Simulation summary

[transition-state theory on ωB97M-V//r2SCAN+rVV10] amorphous Si3N4 with surface densities of 4.3 NH2 and 4.3 NH per nm², reaction N-H* + Ru(tmm)(CO)3 → N-Ru(CO)3(tmm·H)* (Ru(tmm)(CO)3 = tricarbonyl(trimethylenemethane)ruthenium) at a full inhibitor layer of 2,2,6,6-tetramethyl-3,5-heptanedione (enol) (bound by Hthd + NH2* → C11H19O2* + NH3; 1.7 per nm²), 1.16 nm² supercell, gas pressure 10 Pa (remark: not checked against measurements; from a constrained structure, not a true saddle; its edge-sharing tetrahedra may be unusually reactive; one patch of a glass that a learned potential made; the final products' energy is unknown; the slab has a lower form; with estimated vibrations): log10 of the site-normalised net rate (s⁻¹) at 150 °C, parallel reactions not considered = -45.5, log10 of the site-normalised net rate (s⁻¹) at 250 °C, parallel reactions not considered = -36.9, log10 of the site-normalised net rate (s⁻¹) at 350 °C, parallel reactions not considered = -31.0
[transition-state theory on ωB97M-V//r2SCAN+rVV10] a-SiO2 with an OH site density of 4.1 sites/nm², reaction C11H19O2* + H2O → Hthd + OH* at a full inhibitor layer of 2,2,6,6-tetramethyl-3,5-heptanedione (enol) (bound by Hthd + OH* → C11H19O2* + H2O; 1.4 per nm²), 1.45 nm² supercell, gas pressure 10 Pa (remark: r2SCAN+rVV10 missed its lab check on layers' densities and losses; one patch of a glass that a learned potential made; the loss may only thin the layer; the reference surface relaxed to a lower form; the slab has a lower form): log10 of the site-normalised net rate (s⁻¹) at 150 °C, parallel reactions not considered = -10.5, log10 of the site-normalised net rate (s⁻¹) at 250 °C, parallel reactions not considered = -8.4, log10 of the site-normalised net rate (s⁻¹) at 350 °C, parallel reactions not considered = -7.0, log10 of the site-normalised net rate (s⁻¹) at 450 °C, parallel reactions not considered = -6.0
[transition-state theory on r2SCAN+rVV10] Mo (110), bare, reaction MoCl5 → MoCl4* + Cl*, 1.12 nm² supercell, gas pressure 10 Pa (remark: this method missed its lab check on sticking probabilities; a lower, reacted state exists; an upper limit; no saddle was found): log10 of the site-normalised net rate (s⁻¹) at 150 °C, parallel reactions not considered = 4.2, log10 of the site-normalised net rate (s⁻¹) at 250 °C, parallel reactions not considered = 4.1, log10 of the site-normalised net rate (s⁻¹) at 350 °C, parallel reactions not considered = 4.1, log10 of the site-normalised net rate (s⁻¹) at 450 °C, parallel reactions not considered = 4.1
[transition-state theory on optB88-vdW//r2SCAN+rVV10] a-HfO2 with an OH site density of 6.7 sites/nm², reaction [CH3O3S]* + HfCp(NMe2)3 → NMe2* + [CH3O3S]Hf(C5H5)(NMe2)2* (HfCp(NMe2)3 = (cyclopentadienyl)tris(dimethylamido)hafnium) at a full inhibitor layer of methanesulfonic acid (bound by MeSO3H + OH* → CH3SO3* + H2O; 4.2 per nm²), 1.19 nm² supercell, gas pressure 10 Pa (remark: not checked against measurements; from a constrained structure, not a true saddle; in the adsorbed product the ligand only bridges to the surface; one patch of a glass that a learned potential made; other bonds change too; the product can fall back, so it assumes a further step that takes 1 s; with estimated vibrations): log10 of the site-normalised net rate (s⁻¹) at 150 °C, parallel reactions not considered = -18.9, log10 of the site-normalised net rate (s⁻¹) at 250 °C, parallel reactions not considered = -16.7, log10 of the site-normalised net rate (s⁻¹) at 350 °C, parallel reactions not considered = -16.6